| Compound | Space group | Method | Absorption cross section per unit volume of a small sphere in water from 400 to 700 nm [μm²/μm³] | Absorption cross section per unit volume of a small sphere in water from 700 to 1350 nm [μm²/μm³] |
|---|---|---|---|---|
| Mg8CuAu2 | Immm | r2SCAN meta-GGA | 11 | 4.0 |
| Sc8As3Se4S | R-3m | r2SCAN meta-GGA | 14 | 20 |
| tetragonal TiVSi$_{2}$As$_{2}$ | P4mm, #99 | r2SCAN meta-GGA | 7.3 | 3.4 |
| tetragonal intermetallic NiSn$_{4}$ | P4/mmm, #123 | r2SCAN meta-GGA | 11 | 3.1 |
| ZrTa3N6 | P21/m | r2SCAN meta-GGA | 6.3 | 6.0 |
| tetragonal Ta$_{3}$P (tantalum phosphide) | P4$_{2}$/n, #86 | r2SCAN meta-GGA | 12 | 4.3 |
| tetragonal intermetallic Y$_{2}$ZrAg | P4/mmm, #123 | r2SCAN meta-GGA | 20 | 4.8 |
| TaNbV2Ni2 | Amm2 | r2SCAN meta-GGA | 11 | 3.3 |
| monoclinic intermetallic SrPdSn | C2/m, #12 | r2SCAN meta-GGA | 29 | 5.8 |
| monoclinic Bi$_{3}$S$_{4}$ (bismuth sulfide) | C2/m, #12 | r²SCAN+rVV10 | 7.3 | 5.5 |
| Bi3Te2Se | P-3m1 | r²SCAN+rVV10 | 6.9 | 2.1 |
| Hf4CuGe4 | C2/m | r2SCAN meta-GGA | 13 | 4.7 |
| orthorhombic Zr$_{2}$Al$_{5}$Si (zirconium aluminum silicide) | Pbam, #55 | r2SCAN meta-GGA | 17 | 3.6 |
| tetragonal Zr$_{5}$S$_{4}$ (zirconium sulfide) | I4/m, #87 | r2SCAN meta-GGA | 21 | 6.7 |
| Sc3HfNi4 | I4/mmm | r2SCAN meta-GGA | 18 | 10 |
| MgIrSb | Pnma | r2SCAN meta-GGA | 19 | 7.2 |
| YNiAl4Ge2 | R-3m | r2SCAN meta-GGA | 11 | 5.5 |
| tetragonal Pt$_{5}$AlSi (platinum aluminum silicide) | P4/mmm, #123 | r2SCAN meta-GGA | 11 | 3.4 |
| tetragonal Ni$_{3}$Si (nickel silicide) | I4/mmm, #139 | r2SCAN meta-GGA | 18 | 3.6 |
| rhombohedral Ba$_{2}$Pd$_{6}$BAs | R$\bar{3}$m, #166 | r2SCAN meta-GGA | 22 | 8.2 |
| monoclinic intermetallic Sr$_{2}$AgIn$_{2}$ | C2/m, #12 | r2SCAN meta-GGA | 27 | 7.0 |
| Sr2CuOsO6 | I4/m | r²SCAN+U | 6.5 | 3.0 |
| monoclinic intermetallic Ca$_{3}$Au$_{3}$Al | C2/m, #12 | r2SCAN meta-GGA | 34 | 4.9 |
| rhombohedral intermetallic Mg$_{4}$Ag$_{2}$Al | R$\bar{3}$m, #166 | r2SCAN meta-GGA | 10 | 3.9 |